{"compound": "rock-salt InAs", "space_group": "Fm-3m", "system": "Ru substituting for In, 1 in 16", "method": "PET-OMAD-S (machine-learned potential)", "substitutional energy [eV]": 0.34}
{"compound": "RhCo8", "space_group": "I4/mmm", "system": "(100) surface, 11.2 Å film", "method": "PBEsol", "E_vac − EF [eV]": 4.51}
{"compound": "L10 CuAu", "space_group": "No. 123", "system": "Hg_Au center, 1/16 substitution", "method": "HSE06", "remark": "doubtful: it includes the strain energy of another functional's geometry", "substitutional energy [eV]": 0.43}
{"compound": "Ca4NiO6", "space_group": "R-3c", "system": "Sc substituting for Ca (8-fold site), 12.5% Sc", "method": "HSE06", "calculated HOMO-LUMO energy gap ΔEHL [eV]": 2.145, "net μ_spin per cell [μ_B]": 1, "maximum spin magnetic moment on a single atom [μ_B]": 0.888}
{"compound": "Y2MgS4", "space_group": "No. 36", "system": "neutral S_i center, 42-atom supercell", "lab value": "undoped Y2MgS4 (monoclinic): band gap 2.38 eV", "method": "HSE06", "calculated largest gap near EF [eV]": 2.329, "calculated HOMO-LUMO energy gap ΔEHL [eV]": 2.329}
{"compound": "Al2Rh3W", "system": "(101) slab, thickness ≈ 11 Å, indexed as {301} in the underlying tetragonal cell", "method": "PBEsol", "lattice parameter a [Å]": 2.855, "lattice constant b [Å]": 10.36, "mean nearest-neighbour (NN) spacing [Å]": 2.522, "thickness between the outermost atoms [Å]": 10.09}
{"compound": "Al3GaSb4", "space_group": "No. 38", "system": "neutral Sb_i center, 32-atom simulation cell, with respect to the elemental phases", "method": "r2SCAN", "E_f [eV]": 3.21}
{"compound": "Al7Ba2Ge", "space_group": "No. 115", "system": "neutral Vac_Al center (site 4 of 5), 40-atom simulation cell, with respect to the elemental phases", "method": "HSE06", "remark": "doubtful: it includes the strain energy of another functional's geometry", "E_f [eV]": 1.22}